{"compound": "gas-phase dissociative ionization e⁻ + ZrF(NMe2) → ZrF + NMe2⁺ (rearranged) + 2 e⁻", "method": "CCSD(T)//ωB97X-D3(BJ)", "remark": "not checked against measurements; a ground state's spin is unsure", "thermochemical threshold energy at 0 K [eV]": 9.47}